Computed values

Measurements on ZrO2 (phase not stated) find a band gap of 5.8 eV (gate oxide). F substituting for O in rutile-type ZrO2 (P42/mnm) (1 in 16) was studied in DFT (PBEsol), where its calculated maximum bandgap in the neighbourhood of the Fermi energy equals 3.720 eV and its calculated energy separation between the highest filled and lowest empty states equals 0.000 eV.